First-principles data

SevenNet-0 (machine-learned potential) run on Hg2Zn2OF6 [Fd-3m, no. 227], neutral oxygen interstitial (O_i), vs. pure elements, 44 atoms/cell finished: defect formation energy = 1.0 eV
r2SCAN run on Pd12In3Sn [P4/mmm, no. 123], zinc-on-indium substitution (Zn_In) (site 1 of 2), 1 of 6 replaced finished: substitution energy = 0.8 eV
PBEsol run on ZrCuSi2 [P4/nmm], (100) surface, 7.4 Å film finished: work function = 4.4 eV
N12 run on Nb2Cu [P4/nmm, no. 129], (001) surface, thickness t = 9.0 Å finished: work function = 3.3 eV
r²SCAN+rVV10 run on Ba2ScIrO6 [Fm-3m, no. 225] finished: density of states within about 0.4 eV of the Fermi level = 0.284 states/eV per atom, spin polarisation near the Fermi level = -80.77 %, largest spin moment on one atom = 0.942 μB
PBEsol run on Ca6Mg2O [Fm-3m], N substituting for O, 1 in 4 finished: substitution energy = 2.9 eV
HSE06 run on NbMoRuC [P-6m2], (11-20) surface, 7.5 Å film finished: density of states within about 0.2 eV of the Fermi level = 0.460 states/eV per atom
PBEsol run on Ca4Ir4RuAu3 [P2/m, no. 10] finished: energy of formation = -0.4 eV/atom
rVV10 run on RuPd2O6 [P-31m, no. 162] finished: volume = 12 Å³/atom
EAM (force field) run on TiAgCuAl [P4mm, no. 99], (110) surface, thickness t = 8.0 Å finished: surface energy = 1.2 J/m2
SCAN0 run on MgCN2 [R-3m], Cr substituting for Mg, 1 in 16 (remark: doubtful) finished: calculated widest gap near the Fermi level = 3.649 eV
EV93 run on TiMn2O6 [P-31m, no. 162] (remark: not the ground state) finished: hole mass (harmonic mean over directions) = 1.281 m_e, largest spin moment on one atom = 2.724 μB